Simulation summary

formula  symmetry  system  theory  result
AlW2  -  (11-20)-cut slab, ~13 Å thick ({110} of the parent cubic lattice), outermost Al replaced by Ge  HSE06 hybrid DFT  workfunction 4.81 eV
BiYIr4O12  C2/m, monoclinic  -  DFT-LDA  density of states within about 0.4 eV of the Fermi energy 0.714 states/eV per atom; spin polarization around the Fermi energy -5.48 %; largest on-site spin moment 0.444 μB
Nb8Ta3  C2/m, monoclinic  -  HSE12  density of states within about 0.4 eV of the Fermi energy 1.085 states/eV per atom
InCd2Sc3O8  Cm, monoclinic  -  r2SCAN meta-GGA  lattice parameter along the a axis 18.50 Å; lattice parameter b 3.434 Å; c lattice constant 5.990 Å; angle between the a and c axes of the conventional cell 95.96 °
Ni7Ru  P-6m2  -  DFT (PBEsol)  density of states within about 0.4 eV of the Fermi energy 1.702 states/eV per atom; spin polarization around the Fermi energy -34.24 %; largest on-site spin moment 0.713 μB; mixing enthalpy (reference states: Ru and Ni, both in space group P63/mmc) 60.80 meV per atom
AlIn3N3P  P3m1, trigonal  (11-20) facet, 5.3 Å thick film  CHGNet 0.3.0 (machine-learned potential)  specific surface energy 0.46 J/m²
BiLuBa2O6  R-3, rhombohedral  -  r2SCAN meta-GGA  lattice parameter along the a axis 6.049 Å; c lattice constant 14.74 Å
Ag2HgSnS3Te  Cm  (010) surface, 16.3 Å film  DFT (PBEsol)  specific surface energy 0.29 J/m²
InAgKCl6  C2, monoclinic  (100) facet, 10.4 Å thick film  r2SCAN meta-GGA  workfunction 6.70 eV
K2S2O5  P21/m, monoclinic  (010) facet, 9.2 Å thick film  DFT-LDA  ionization energy 5.69 eV
GaZn2Au2Sc  P-3m1, trigonal  -  r2SCAN meta-GGA  formation energy -0.44 eV/atom
AlAu4  Cmmm, orthorhombic  (010) facet, 9.7 Å thick film  r²SCAN+SOC  workfunction 5.03 eV